{"formula": "α-quartz SiO2", "sg": "P3_221, trigonal", "case": "(H_i–F_O) defect complex, charge 0, C1 symmetry, local vibrational mode: the highest of 4, mainly a stretch of Si-H", "xc": "HSE06 at r2SCAN's lattice", "wave number within the harmonic approximation [cm⁻¹]": 2518}
{"formula": "Si(100)-2×1 saturated with one OH and one H per dimer (OH groups aligned on one side of the row)", "case": "band of the antisymmetric C-H stretch of CH3 bonded to N (the higher in wavenumber of 2 such; 2 modes per cell) at the reacting site after the step O-H* + Hf(NEtMe)4 → O-Hf(NEtMe)3* + HNEtMe, 1.2 nm² supercell", "xc": "GGA-PBEsol", "remark": "the product may have lower forms", "harmonic vibrational frequency (intensity-weighted average) [cm⁻¹]": 2985}